DFT results

Formula & Symmetry & Method & Energy of formation [eV/atom] \\
\hline
Nb$_{2}$Mn$_{3}$Ni & P6$_{3}$/mmc, No. 194 & r2SCAN & -0.1 \\
rhombohedral Cs3RbK4Br8 & R-3m & r2SCAN+rVV10 & -2.0 \\
Ga$_{3}$Pu(BO$_{3}$)$_{4}$ & C2, No. 5 & r2SCAN & -2.5 \\
C$_{14}$H$_{15}$NO$_{3}$ & P2$_{1}$, No. 4 & r2SCAN+rVV10 & -0.2 \\